Calculated properties

Al3Sc in Pm-3m, No. 221, 0.2 at.% excess Al by r2SCAN + transition-state theory with r2SCAN vibrations (remark: this method missed its lab check on diffusion in compounds; a lower path may exist) => activation energy for net-transport (not tracer) diffusion of Sc at 300 °C 3.60 eV, log₁₀(D / cm² s⁻¹) for net Sc transport at 100 °C (non-tracer) -49.8, log₁₀(D / cm² s⁻¹) for net Sc transport at 300 °C (non-tracer) -32.8, log₁₀(D / cm² s⁻¹) for net Sc transport at 400 °C (non-tracer) -28.1, pre-exponential factor of the net-transport (not tracer) diffusion coefficient of Sc 0.07 cm²/s, activation volume for net-transport (non-tracer) diffusion of Sc 1.47 atomic volumes